{"formula": "cubic perovskite SrFeO₃", "sg": "Pm3̄m, No. 221", "case": "(100) surface", "xc": "RPBE", "adsorption energy of intact NH₃ (RPBE) [eV]": -0.51}
{"formula": "monoclinic TiNb₄C₄", "sg": "C2/m, No. 12", "case": "(312̄) surface", "xc": "RPBE", "adsorption energy of intact NH₃ (RPBE) [eV]": -0.59}